Simulation summary

Within rSCAN, MgSrBa (space group F-43m) is found to have a ΔHf of 0.13 eV per atom.
Within DFT (r2SCAN), Cs2Sb2SSe3 (space group P1) is found to have a ΔHf of -0.85 eV per atom.